Simulation summary

Formula & System & Method & Remark & Result \\
\hline
fluorinated monoclinic HfO2(-111), with 18.3 F per nm² & one impact of a neutral 25 eV Ar atom, incident at 30° from the normal, on a line that passes 1.02 Å from F 1.2 Å above the top and 1.97 Å from F 1.0 Å above the top, slab at 0 K & r2SCAN molecular dynamics & not checked against measurements; the total energy wasn't well conserved; one trajectory, not a mean & kinetic energy retained by the reflected argon 3.35 eV; final-to-initial energy ratio of scattered Ar 13.4 % \\
reactant complex of the gas-phase protolysis Co(Me-amd)2 + HCOOH → Co(Me-amd)(HCOO) + HMe-amd & quartet; HMe-amd: N,N'-dimethylacetamidine, Me-amd: N,N'-dimethylacetamidinate & ωB97X-D3(BJ) & - & ΔS with respect to the free reactants at 298 K and 1 bar -152.6 J/(mol K); Hirshfeld charge of the first reactant fragment 0.10 e; net spin population (α − β) on the first reactant moiety 3.00 \\